DFT results

At the PET-OMat-S (machine-learned potential) level, Co3Ge8Ni [C2] shows a mean atomic volume of 14.8 Å³/atom.
According to LDA, the (100) surface plane of MgS2TeZn2 [Imm2] (4.0 Å thin film) (remark: doubtful: it includes the strain energy of another functional's geometry) has a surface energy γ of 0.47 J/m2.
At the r²SCAN level, Na2S3SeTa2 [P3m1] shows an electron effective mass of 0.50 m_0.
According to MS-B86bl, neutral scandium on the indium site (ScIn) in InPt4Sc3 [R-3m] (32-atom simulation cell, with respect to the elemental phases) (remark: doubtful: it includes the strain energy of another functional's geometry) has an E_form of -1.17 eV.
At the HSEsol level, Bi2La4Sb2ScZr3 [C2] shows a computed bandgap energy of 0.00 eV.
At the PBEsol level, tungsten substituting for zirconium (WZr) in Ni2Si2Zr [P4/nmm] (site fraction 1/8) shows a substitutional energy of 3.24 eV.
According to r²SCAN, silicon substituting for arsenic (SiAs) (site 1 of 2) in As2In3Sb [P63mc] (site fraction 1/12) has a substitutional energy of 1.47 eV.
According to LDA, a neutral interstitial argon atom (Ar_i) in ClF2GeRb [P21/m] (40-atom simulation cell, with respect to the elemental phases) (remark: doubtful: it includes the strain energy of another functional's geometry) has an E_form of 0.33 eV.